[DFT (PBEsol)] CrN (I4/mmm), substitutional oxygen impurity at the nitrogen site (O_N), 1 of 16 replaced: unit-cell edge length a = 2.889 Å, lattice parameter c = 4.071 Å, average distance from the dopant site to its 6 nearest neighbors = 2.118 Å, change in cell volume per atom = 0.558 %
[DFT (PBEsol)] NbMo2 (Fmmm): unit-cell edge length a = 3.166 Å, length of lattice vector b = 4.507 Å, lattice parameter c = 13.39 Å, mass per unit volume = 9.899 g cm⁻³, mean distance to the closest neighbouring atom = 2.700 Å, separation of the closest pair of atoms = 2.673 Å
[DFT-LDA] GeSiN2O (Cc), Al substituting for Ge, 25% Al: unit-cell edge length a = 9.177 Å, length of lattice vector b = 5.631 Å, lattice parameter c = 4.991 Å, average distance from the dopant site to its 4 nearest neighbors = 1.815 Å, change in cell volume per atom = 1.711 %
[DFT (PBEsol)] Sr3ZrTi2O9 (P-3): unit-cell edge length a = 5.602 Å, lattice parameter c = 6.885 Å